{"formula": "Rh2Si", "sg": "Pnma", "case": "off-center C on Rh's site, the 4c Rh site whose nearest neighbor is Si at 2.39 Å", "xc": "LAK + defect scattering theory", "remark": "not checked against measurements; a host atom left its site as it relaxed", "orientationally averaged specific residual resistivity (dilute limit) [μΩ cm per at.%]": 90.8}
{"formula": "tetragonal HfAl3", "sg": "No. 139", "case": "V_Hf center, D022 structure", "xc": "r²SCAN + defect scattering theory", "remark": "not checked against measurements", "orientationally averaged specific residual resistivity (dilute limit) [μΩ cm per at.%]": 37.5, "a-axis residual resistivity per atomic percent in the dilute limit [μΩ cm per at.%]": 33.4, "residual resistivity increase per at.% of defects along [001], dilute limit [μΩ cm per at.%]": 45.6}
{"formula": "cubic nickel monoaluminide", "sg": "No. 221", "case": "Pt_Al center", "xc": "LAK + defect scattering theory", "remark": "not checked against measurements", "residual resistivity per atomic percent in the dilute limit [μΩ cm per at.%]": 6.17}
{"formula": "cubic scandium trialuminide", "sg": "No. 221", "case": "B_Al center", "xc": "LAK + defect scattering theory", "remark": "not checked against measurements", "residual resistivity per atomic percent in the dilute limit [μΩ cm per at.%]": 6.63}